r²SCAN+rVV10, harmonic gives CuMg2ScTe4 in I-42m (element: Cu) a r2SCAN+vdW rms vibrational amplitude of Cu per Cartesian direction at 298 K of 0.159 Å.